With PBEsol on HSE06 geometries, we obtain for Cd on a lattice site in diamond-cubic Ge (at the measured lattice, charge 0, spin 1, about C3v symmetry, nucleus: Ge with 4 Ge at 2.45 Å, 6.12 Å from the atom with the most spin, mean of 6 alike) (remark: probably depends on the cell's size; sensitive to the k-mesh) a Voronoi spin population of the atom of 0.017 electrons.

With HSE06+D3(BJ)//r2SCAN+rVV10, we obtain for Bi_6 on clean GaAs(110) (without surface reaction) (remark: the same calculation in r2SCAN+rVV10 missed its lab check) an energy of the non-flat (heaped or upright) geometry referenced to the flat-lying geometry of -0.33 eV.

Calculations on one Pb atom on suspended single-layer 1H-WSe2 with one O substituting for Se on the upper side with HSE06+rVV10 on r2SCAN+rVV10 geometries (remark: not checked against measurements; assumes that the spin changes freely) yield an energy barrier for penetration through the sheet from above, measured from the landing site of 5.55 eV and a penetration barrier from below, relative to the landing site of 5.32 eV.

Calculations on a Ge vacancy near the interface of Al2O3 on Ge(001) (3.3 Å into the Ge from interface 1, the upper (001) face of Ge against Al2O3, at a site bonded to 4 Ge, Fermi level at the VBM of Ge, against Ge) with HISS (remark: one site in one model; its rebonding leaves an atom further out short of a bond; not converged with the cell's size; not checked against measurements) yield a formation energy of the defect with charge q = +1 of 2.40 eV.

Calculations on the reaction Al(CH3)3* → Al(CH3)2* + CH3* on Al-terminated NiAl(100) with rev-vdW-DF2 (remark: this method missed its lab check; it probably has a faster way to split; an earlier saddle may be higher) yield a transition-state energy relative to the adsorbed reactant of 0.01 eV and an E_a,app (from the gas-phase reactant) of -1.48 eV.

Calculations on Sc migration by the vacancy mechanism in RuAl (space group Pm-3m) (starting from Sc on Ru's site and a vacancy of Ru, whose lowest pair has Sc moved to Al's site) with RPBE on r2SCAN geometries (remark: the same calculation in r2SCAN missed its lab check; an upper bound) yield a diffusion activation energy at constant vacancy concentration of 1.92 eV.

Calculations on an O atom (of a hydroxyl; neighbours Ga at 1.86 Å (which has 4 O), In at 2.11 Å (6 O); H at 1.001 Å; 1.0 Å from the defect) at interstitial H (charge -1; as a hydroxyl; nearest metals Ga at 2.2 Å, Ga at 2.3 Å, In at 2.7 Å, Ga at 3.3 Å and Ga at 3.6 Å) in amorphous ternary oxide containing indium and gallium in a mole ratio of 1 to 5 with LAK ΔSCF on r2SCAN geometries (remark: a learned potential made the glass; the structure isn't a minimum in HSE06; it may ionize in a larger cell; metals trap two of the electrons, and in HSE06 such forms are almost never as stable as charge +1; without the cell's charged background, about 0.2 eV higher per unit of positive charge) yield an O 1s chemical shift in binding energy, referenced to the average of all O sites in the defect-free film of 0.49 eV.

Calculations on subsurface B interstitial in Ru(10-10) (B areal density 1.4 nm⁻², energetically preferred site between 2.15 and 4.3 Å deep) with rev-vdW-DF2 (remark: this method missed its lab check on pure metals) yield a solution energy of boron with respect to gaseous BH3 less 3/2 H2 (exothermic negative) of -0.03 eV and an energy relative to the adsorbed state B* of 1.32 eV.

With rev-vdW-DF2, we obtain for an ordered monolayer of the phosphonic acid C18H39O3P (R-PO(OH)2 → RPO3H* + ½ H2, R = octadecyl) on unmodified palladium (111) (4.36 molecules per square nanometre, with 2 in the computational cell) (remark: not checked against measurements; r2SCAN+rVV10's magnetism here may be an artefact) a substrate workfunction (WF) before SAM deposition of 5.57 eV.

With HISS, we obtain for a substitutional Pb impurity at the Zr site in monoclinic ZrO2 (total magnetic moment 0 μB for q = 0 and 1 μB for q = -1) (remark: one charge is never the lowest (negative U); the host also self-traps holes; such barriers missed their lab check, and real ones can be far lower) a classical hole trapping barrier from configuration-coordinate potential energy curves, defect charge -1 before capture of 1.70 eV and a Marcus barrier height for hole trapping at the defect with charge -1 of 1.33 eV.

Calculations on interstitial H (charge +1; 5.4 Å into the GaN from the interface at the N face (000-1) of GaN; nearest its centre are H at 0.0 Å, N at 1.0 Å and Ga at 1.9 Å) in a stack of Al2SiO5/GaN(0001) with PBEsol on HSE06 geometries (remark: atoms' shifts narrowly missed their lab check; one small model of the interface) yield an initial-state N 1s XPS shift produced by the defect at a single atomic site 1.0 Å from its center of 0.72 eV, an initial-state Ga 2p XPS shift produced by the defect at a single atomic site 1.9 Å from its center of 1.27 eV, an initial-state Ga 2p XPS shift produced by the defect at a single atomic site 2.3 Å from its center of 0.36 eV, an initial-state Ga 2p XPS shift produced by the defect at a single atomic site 2.4 Å from its center of 0.38 eV, an initial-state Ga 2p XPS shift produced by the defect at a single atomic site 2.5 Å from its center of 0.37 eV and an initial-state N 1s XPS shift produced by the defect at a single atomic site 2.5 Å from its center of 0.67 eV.

Calculations on a recoiling O atom in InGaZnO4 (layered, Ga/Zn-ordered structure, axes b < a < c, bonded to 3 In and 1 Zn, 182-atom cell at 0 K, kicked along [-0.12 -1 0.98], 48° from pointing at a bonded neighbour, on a line that passes 0.6 Å from the Ga atom 4.5 Å ahead, one trajectory after a recoil of 15.7 eV) with r2SCAN molecular dynamics (remark: may be off, as a trajectory didn't conserve energy well) yield a d_min(In–In) reached in the cell of 3.06 Å, a shortest In-O interatomic distance in the supercell during the trajectory of 1.69 Å, a shortest In-Zn interatomic distance in the supercell during the trajectory of 3.32 Å, a d_min(O–O) reached in the cell of 1.78 Å, a shortest O-Zn interatomic distance in the supercell during the trajectory of 1.74 Å and a d_min(Zn–Zn) reached in the cell of 3.00 Å.

With HSE06 hybrid DFT, we obtain for a substitutional Br impurity at the O site in beta-Ga2O3 (space group C2/m) (charge +2, spin 1/2, on the O site with 3 Ga at a mean 1.91 Å, about C1 symmetry, nucleus: Ga with 5 O at 1.90 to 2.05 Å and 1 Br at 2.64 Å, 4.91 Å from the atom with the most spin) (remark: this charge is never the stable one; the isotropic part lacks core polarization) a smallest-magnitude principal value of the ⁶⁹Ga hyperfine tensor of -14.1 MHz, an intermediate-magnitude principal value of the ⁶⁹Ga hyperfine tensor of -24.1 MHz and a largest-magnitude principal value of the ⁶⁹Ga hyperfine tensor of -24.6 MHz.

With r2SCAN with semicore states, we obtain for a Ga atom (bonded to 5 O at 1.87 to 2.15 Å) in amorphous multicomponent oxide with In, Ga and Zn cations in a mole ratio of 1:1:4 (melt-quench model no. 6, without defects) (remark: such values missed their lab check; a learned potential made the glass) a ⁷¹Ga quadrupole coupling C_Q (eQV_zz/h) of 12.1 MHz.

Calculations on one H2O molecule in non-crystalline In2O3 (lowest-energy interstitial site of one cell, centre 1 Å from the nearest pristine host atom, shortest contact with the host H···O 1.32 Å) with r2SCAN+rVV10 (remark: not checked against measurements; a learned potential made the glass; bonds of the glass change; for the intact gas, which may also react with the glass) yield a solution energy (relative to the free gas, negative if bound) of -0.10 eV and a zero-point energy correction to the solution energy of 0.09 eV.

Calculations on the reaction O-Pd(acac)* + H2 → O-PdH* + Hacac (co-reactant's ligand exchange; following O-H* + Pd(acac)2 → O-Pd(acac)* + Hacac; the grafted Pd is bonded to one O and one OH of the surface) on α-cristobalite SiO2(101) with 4.9 single silanols per nm² (1.63 nm² cell) with rev-vdW-DF2//r2SCAN+rVV10 (remark: r2SCAN+rVV10 missed its lab check on barriers) yield a barrier height ΔE‡ referenced to the adsorbed reactant state of 1.09 eV, an E_TS relative to the separated reactants of 1.01 eV, a reverse barrier from the adsorbed products of 0.80 eV and an overall activation energy (maximum energy increase from any state to any later state, including desorption) of 1.22 eV.